DFT results

Compound  Symmetry  System  Theory  Remark  Surface energy [J/m^2]
TaNbSi(11-20) surface  P3m1, #156  6.7 Å film  MACE-MPA-0 (machine-learned potential)  -  1.14
In<sub>2</sub>GaAs<sub>2</sub>Sb(100) surface  Imm2, #44  8.6 Å film  PET-OMat-S+D3(BJ) (machine-learned potential)  -  0.65
FeSnAs(100) surface  Pmn2<sub>1</sub>, #31  4.5 Å film  PET-OMat-S (machine-learned potential)  -  0.84
Be<sub>3</sub>ZnS<sub>2</sub>Te<sub>2</sub>(11-20) surface  R3m, #160  3.8 Å film  PET-OMat-S+D3(BJ) (machine-learned potential)  -  0.50
HfZrSi<sub>2</sub>(100) surface  P2<sub>1</sub>/m, #11  15.9 Å film  optB88-vdW  doubtful: it includes the strain energy of another functional's geometry  1.92
marcasite-type ruthenium diarsenide(100) surface  Pnnm, #58  8.1 Å film  LDA  doubtful: it includes the strain energy of another functional's geometry  2.44
Na<sub>2</sub>Bi<sub>2</sub>S<sub>3</sub>Te(010) surface  Cm, #8  4.2 Å film  LDA  doubtful: it includes the strain energy of another functional's geometry  0.37
ferroelectric LiNbO3  R3c  (11-20) surface, 7.7 Å film  PBE  doubtful: it includes the strain energy of another functional's geometry  1.12
MgCdTe<sub>2</sub>(11-20) surface  P3m1, #156  9.3 Å film  PET-OMat-S (machine-learned potential)  -  0.21
CrB-type strontium monosilicide(001) surface  -  10.1 Å film  r2SCAN+rVV10  doubtful: it includes the strain energy of another functional's geometry  0.78
W3Mo2  C2/m  (001) surface, 14.9 Å film  EAM (force field)  -  2.54
Ga<sub>4</sub>AlAs<sub>5</sub>(010) surface  Cm, #8  6.1 Å film  PBE  -  0.63